Calculated properties

According to HISS, a onefold-coordinated O dangling bond (one Si neighbour) near the interface of SiO$_2$ on Si(001), model 4 (distance from interface 1 into the amorphous SiO$_2$: 7.4 Å) (remark: one site in one model; the same calculation in HSE06 missed its lab check) has a transition level above valence band of Si (0/-1) of 0.31 eV. At the TASK level, a Si dangling bond (backed by three Si, a centre of the Pb family) near the interface of SiO$_2$-covered Si(110) capped with HfO$_2$ (depth 0.9 Å in the Si, lower (110) face against SiO$_2$, interface 4) (remark: one site in one model; the same calculation in HSE06 failed its lab check) shows a transition level above valence band of Si (0/-1) of 0.79 eV.